At the HSE level, CuAlGeTe4 [I-4] shows a calculated energy gap of 0.9 eV.
At the r²SCAN level, Sc₂RhIn intermetallic [Fm3̄m, no. 225] shows a calculated energy gap of 0.0 eV.
According to HSE, SrCl₂·6H₂O [P321, no. 150] has a calculated energy gap of 6.5 eV.
At the G0W0 with spin-orbit coupling level, calcium aluminum arsenide (Ca₅Al₂As₆) [Pbam, no. 55] shows a calculated energy gap of 1.2 eV.
At the r²SCAN level, strontium silver germanide (SrAg₄Ge₂) [Cmmm, no. 65] shows a calculated energy gap of 0.0 eV.
At the r²SCANh level, strontium niobium oxide (SrNb₂O₄) [Pbcm, no. 57] shows a calculated energy gap of 1.9 eV.
At the G0W0 with spin-orbit coupling level, Lu₂SiI₂ [R3̄m, no. 166] shows a calculated energy gap of 0.6 eV.
At the HSEsol level, thortveitite-type indium germanate shows a calculated energy gap of 4.0 eV. Experimentally, In2Ge2O7 (C2/m) has a band gap of 4.43 eV.